amorphous TiO2 with 4.1 OH per nm², tetrakis(dimethylamido)hafnium adsorbed on a full inhibitor layer of pyridine (bound by pyridine + H* → C5H6N*; 1.4 per nm²), less one molecule per cell,, 1.46 nm² cell, gas at 10 Pa
functional: transition-state theory on HSE06-D3(BJ)//r²SCAN+rVV10
remark: not checked against measurements; one patch of a glass that a learned potential made; with estimated vibrations
log10 of the equilibrium fractional coverage by the intact molecule at 250 °C, ignoring reactions: 0.0

amorphous SiO2 film surface with an areal OH density of 4.1/nm², tricarbonyl(cycloheptatriene)molybdenum adsorbed on a full inhibitor layer of acetic acid (bound by AcOH + OH* → C2H3O2* + H2O; 3.4 per nm²), less one molecule per cell,, 1.45 nm² cell, gas at 10 Pa
functional: transition-state theory on HSE06-D3(BJ)//r²SCAN+rVV10
remark: not checked against measurements; one patch of a glass that a learned potential made; the slab has a lower form; with estimated vibrations
log10 of the equilibrium fractional coverage by the intact molecule at 250 °C, ignoring reactions: -6.7

amorphous HfO2 surface with 6.7 F atoms per nm², (dimethylamino)trimethylsilane adsorbed, 1.19 nm² cell, gas at 10 Pa
functional: transition-state theory on optB88-vdW//r²SCAN+rVV10
remark: not checked against measurements; one patch of a glass that a learned potential made; the slab has a lower form
log10 of the equilibrium fractional coverage by the intact molecule at 250 °C, ignoring reactions: -1.3

bare Ru(0001) slab, tetrakis(ethylmethylamido)hafnium adsorbed on a full inhibitor layer of 3-hexyne (bound by hexyne → C6H9* + ½ H2; 3.2 per nm²), 1.57 nm² cell, gas at 10 Pa
functional: transition-state theory on r²SCAN+rVV10
remark: not checked against measurements; with estimated vibrations
log10 of the equilibrium fractional coverage by the intact molecule at 250 °C, ignoring reactions: -9.3

bare W(110) slab, MoO2Cl2 adsorbed on a full inhibitor layer of bis(dimethylamino)dimethylsilane (bound by SiMe2(NMe2)2 → SiC4H12N* + C2H6N*; 1.3 per nm²), 1.48 nm² cell, gas at 10 Pa
functional: transition-state theory on r²SCAN+rVV10
remark: not checked against measurements; with estimated vibrations
log10 of the equilibrium fractional coverage by the intact molecule at 400 °C, ignoring reactions: 0.0

amorphous Si3N4 film surface with NH2 and NH site densities of 4.3 and 4.3 nm⁻², respectively, bis(ethylcyclopentadienyl)ruthenium adsorbed on a full inhibitor layer of butyltrihydroxysilane (bound by Si(nBu)(OH)3 + NH2* → SiC4H11O3* + NH3; 3.4 per nm²), less one molecule per cell,, 1.16 nm² cell, gas at 10 Pa
functional: transition-state theory on ωB97M-V//r²SCAN+rVV10
remark: not checked against measurements; one patch of a glass that a learned potential made; the reference layer relaxed to a lower form; the slab has a lower form; with estimated vibrations
log10 of the equilibrium fractional coverage by the intact molecule at 250 °C, ignoring reactions: -1.6

bare Cu(111) slab, tetrakis(dimethylamido)hafnium adsorbed on a full inhibitor layer of trichloro(propyl)silane (bound by Si(nPr)Cl3 → SiC3H7Cl2* + Cl*; 2.0 per nm²), less one molecule per cell,, 1.48 nm² cell, gas at 10 Pa
functional: transition-state theory on r²SCAN+rVV10
remark: not checked against measurements; with estimated vibrations
log10 of the equilibrium fractional coverage by the intact molecule at 250 °C, ignoring reactions: -4.0

bare Mo(110) slab, MoOCl4 adsorbed on a full inhibitor layer of butanethiol (bound by BuSH → C4H9S* + ½ H2; 5.9 per nm²), less one molecule per cell,, 1.54 nm² cell, gas at 10 Pa
functional: transition-state theory on r²SCAN+rVV10
remark: not checked against measurements; the inhibitors move aside, over an unknown barrier; with estimated vibrations
log10 of the equilibrium fractional coverage by the intact molecule at 400 °C, ignoring reactions: 0.0

amorphous Al2O3 film surface with an areal OH density of 7.2/nm², MoOCl4 adsorbed on a full inhibitor layer of ethanol (bound by EtOH + OH* → C2H5O* + H2O; 5.4 per nm²), 1.11 nm² cell, gas at 10 Pa
functional: transition-state theory on optB88-vdW//r²SCAN+rVV10
remark: not checked against measurements; one patch of a glass that a learned potential made; the slab has a lower form; with estimated vibrations
log10 of the equilibrium fractional coverage by the intact molecule at 400 °C, ignoring reactions: -8.1

pristine TiN(100), bis(ethylcyclopentadienyl)ruthenium adsorbed on a full inhibitor layer of hexamethyldisilazane (bound by SiMe3(NHSiMe3) → Si2C6H18N* + ½ H2; 1.7 per nm²), 1.78 nm² cell, gas at 10 Pa
functional: transition-state theory on r²SCAN+rVV10
remark: not checked against measurements; its electronic state is in doubt; with estimated vibrations
log10 of the equilibrium fractional coverage by the intact molecule at 250 °C, ignoring reactions: -5.1

m-ZrO2(-111) hydroxylated with 4.5 bridging OH nm⁻², bis(dimethylamino)dimethylsilane adsorbed, 1.33 nm² cell, gas at 10 Pa
functional: transition-state theory on rev-vdW-DF2//r²SCAN+rVV10
remark: not checked against measurements; includes a rearrangement of the surface
log10 of the equilibrium fractional coverage by the intact molecule at 250 °C, ignoring reactions: -5.8

AlN(0001), with NH2 on three in four of the top Al atoms and NH3 on the rest, tricarbonyl(trimethylenemethane)ruthenium adsorbed, 1.00 nm² cell, gas at 10 Pa
functional: transition-state theory on ωB97M-V//r²SCAN+rVV10
remark: not checked against measurements; the polar slab has an unscreened field
log10 of the equilibrium fractional coverage by the intact molecule at 250 °C, ignoring reactions: -8.5